Task: estimate the r²SCAN+rVV10 result for 5.5 HF per nm² adsorbed on hydroxylated wurtzite ZnO(0001) with 5.6 bridging OH per nm² (1.08 nm² slab cell) (remark: a rebuilt layer, which a real surface needn't reach; the polar slab has an unscreened field).
Answer: mean Bader charge of added F bonded to 1 Zn -0.78 e and d_F-Zn (avg.), added F bound to 1 Zn 1.911 Å

Task: estimate the ωB97M-V/SMD//B3LYP-D4 result for the aqueous cleavage of the Si-N bond of SiF2-NH in the ring SiF2NH(SiH2NH)2 (a cluster model of silicon nitride) by HF with H3O⁺ (3 further explicit waters, etchant at 1 mol/L, its parts already together, associative path) (remark: this method missed its lab check; rough, as its top isn't a saddle; ωB97M-V's Si-N barriers are far below those from measured etch rates).
Answer: Gibbs free energy of activation ΔG‡ at 25 °C for the greatest climb from the reactants or any previously reached minimum 29.2 kJ mol⁻¹ and log10 of the per-bond transition state theory rate in s⁻¹ at 25 °C with 1 M preformed etchant complex 7.7

Q: What does r²SCAN + spin-orbit coupling give for hexagonal B4Rh5 (P6_3/mmc) (DFT-r2SCAN optimised crystal structure)?
A: The Sharvin conductance per unit area through the (0001) plane is 0.460 ×10¹⁵ S/m², the Sharvin conductance per unit area through the (10-10) plane is 0.444 ×10¹⁵ S/m², the Sharvin conductance per unit area through the (11-20) plane is 0.453 ×10¹⁵ S/m² and the Sharvin conductance per unit area through the (10-11) plane is 0.446 ×10¹⁵ S/m².

Task: estimate the harmonic transition-state theory on rev-vdW-DF2 result for the reaction SiCl3F* → SiCl2F* + Cl* on Ru/Si-terminated CsCl-type RuSi(110) (remark: this method missed its lab check on barriers; DFT didn't follow the whole path).
Answer: log10 of the forward rate constant in s⁻¹ at 200 °C 5.6, log10 of the forward rate constant in s⁻¹ at 300 °C 6.7, log10 of the forward rate constant in s⁻¹ at 400 °C 7.4, log10 of the reverse rate constant in s⁻¹ at 300 °C, per site at unit coverages -2.0 and log10 of the reactive sticking coefficient at 300 °C -6.3

Task: estimate the r²SCAN+rVV10 result for the reaction SiHCl(g) → SiHCl* (addition to dangling bonds; the Si atom bridges the two sites) at two neighbouring atoms of a step's edge (bare Si and bare Si) on otherwise H-terminated 4H-SiC(000-1) with bilayer steps (in-plane supercell area 2.62 nm²) (remark: not checked against measurements; a structure isn't fully relaxed; its electronic state is in doubt; one of the step's bonds has already formed).
Answer: adsorption energy before reaction (negative if bound) -3.34 eV

Task: estimate the rev-vdW-DF2//r²SCAN+rVV10 result for the reaction aniline → NHPh* + H* (dissociative adsorption) on bare Cu(111) (0.88 nm² cell) (remark: not checked against measurements).
Answer: adsorption energy before reaction (negative if bound) -0.86 eV, reaction energy from separated reactants to product -0.06 eV and best-site reaction energy, separated reactants to product (best of the sites found) -0.26 eV

Task: estimate the r2SCAN meta-GGA result for regular network In-O bond near the interface of a-In3GaZn2O8 with an a-Al2O3 overlayer (3.3 Å into the amorphous In3GaZn2O8 from interface 2, total charge 0, reaction: In-O + H2 → In-H + H-O) (remark: one path at one site in one model; the bonds that change differ from those named; an end point may not be fully relaxed; more than one step, with one saddle converged; the path dips below its end; only H's modes are counted; not checked against measurements).
Answer: vibrational zero-point term in the forward activation barrier for ¹H -0.055 eV, zero-point energy contribution to the forward reaction barrier for deuterium -0.039 eV, change in reverse barrier height due to zero-point energy, H case -0.134 eV, zero-point energy correction to the reverse barrier for deuterium -0.095 eV, reaction ZPE change, products minus reactants, with ¹H 0.080 eV and ZPE correction to ΔE_rxn with D in place of H 0.057 eV

Task: estimate the ωB97M-V//ωB97X-D3(BJ) result for gas-phase negative ion formation via e⁻ + CH2Br → CHBr + H⁻ (remark: not checked against measurements; a ground state's spin is unsure).
Answer: thermochemical reaction threshold ΔE(0 K) 3.58 eV